Calculated properties

Compound & System & Theory & Remark & Bond dissociation energy D_0 [eV] \\
\hline
reaction CrO2(NH2)2(g) → CrO(NH2)2(g) + O(g) & - & r2SCAN-D4//ωB97X-D3(BJ) & not checked against measurements; the double hybrid and the other functionals disagree; a structure keeps a stray imaginary mode & 5.44 \\
the gas-phase dissociation Sn(hmds)2 → Sn(hmds) + hmds & hmds: bis(trimethylsilyl)amido & r2SCAN-D4//ωB97X-D3(BJ) & not checked against measurements & 3.13 \\
reaction ZnF(g) → Zn(g) + F(g) & - & B2GP-PLYP-D3(BJ)//ωB97X-D3(BJ) & not checked against measurements & 2.93 \\
gas-phase dissociation Mo(iPr)Cl5 → Mo(iPr)Cl4 + Cl & - & B2GP-PLYP-D3(BJ)//ωB97X-D3(BJ) & not checked against measurements & 1.69 \\
the gas-phase dissociation Bi(NH2)3 → Bi(NH2)2 + NH2 & - & PBE0-D3(BJ)//ωB97X-D3(BJ) & not checked against measurements & 2.43 \\
gas-phase dissociation InMe2(StBu) → InMe(StBu) + CH3 & - & PBE0-D3(BJ)//ωB97X-D3(BJ) & not checked against measurements & 2.54 \\
vapor-phase TaF3(NH2) splitting into neutral TaF3 and NH2 fragments & - & PBE0-D3(BJ)//ωB97X-D3(BJ) & not checked against measurements & 3.79 \\
the gas-phase dissociation CF2=CH → C2HF + F & parent molecule: 2,2-difluorovinyl radical & CCSD(T)//ωB97X-D3(BJ) & not checked against measurements & 2.64 \\
reaction SiF4(NH3)(g) → SiF3(NH3)(g) + F(g) & - & B2GP-PLYP-D3(BJ)//ωB97X-D3(BJ) & not checked against measurements & 6.81 \\
reaction AlOCl(g) → AlCl(g) + O(g) & - & r2SCAN-D4//ωB97X-D3(BJ) & not checked against measurements & 4.55 \\
reaction MoOS(g) → MoO(g) + S(g) & - & CCSD(T)//ωB97X-D3(BJ) & not checked against measurements; some of this molecule's thresholds have a large triples correction & 4.81 \\
gas-phase dissociation SiMe2F(NHSiMe3) → SiMe2(NHSiMe3) + F & - & PBE0-D3(BJ)//ωB97X-D3(BJ) & not checked against measurements & 6.68 \\
gas-phase dissociation Ta(NEt)Cl3 → TaCl3 + NEt & - & PBE0-D3(BJ)//ωB97X-D3(BJ) & not checked against measurements; a ground state's spin is unsure & 6.07 \\
the gas-phase dissociation SiMe2(NCO) → SiMe(NCO) + CH3 & - & PBE0-D3(BJ)//ωB97X-D3(BJ) & not checked against measurements & 2.56 \\
gas-phase dissociation Si(O)MeCl → SiMeCl + O & - & ωB97M-V//ωB97X-D3(BJ) & not checked against measurements & 6.05 \\
reaction CrH2(g) → CrH(g) + H(g) & - & B2GP-PLYP-D3(BJ)//ωB97X-D3(BJ) & not checked against measurements & 1.94 \\
the gas-phase dissociation TeOF4 → TeF4 + O & - & PBE0-D3(BJ)//ωB97X-D3(BJ) & not checked against measurements & 1.65 \\
reaction InO(g) → In(g) + O(g) & - & CCSD(T)//ωB97X-D3(BJ) & not checked against measurements & 3.29 \\
the gas-phase dissociation W(NH3) → W + NH3 & - & ωB97M-V//ωB97X-D3(BJ) & not checked against measurements; a ground state's spin is unsure & 1.18 \\
vapor-phase Sn(SiCl3)Cl3 splitting into neutral SnCl3 and SiCl3 fragments & - & r2SCAN-D4//ωB97X-D3(BJ) & not checked against measurements & 2.34 \\
gas-phase dissociation AuMe3(PMe3) → AuMe3 + PMe3 & - & PBE0-D3(BJ)//ωB97X-D3(BJ) & not checked against measurements & 1.91 \\
gas-phase dissociation SiH(NEt2)2 → SiH(NEt2) + NEt2 & - & ωB97M-V//ωB97X-D3(BJ) & not checked against measurements & 2.04 \\
the gas-phase dissociation AsFBr2 → AsBr2 + F & - & B2GP-PLYP-D3(BJ)//ωB97X-D3(BJ) & not checked against measurements & 4.37 \\
the gas-phase dissociation Ga(allyl)2 → Ga(allyl) + allyl & - & ωB97M-V//ωB97X-D3(BJ) & not checked against measurements & 0.55 \\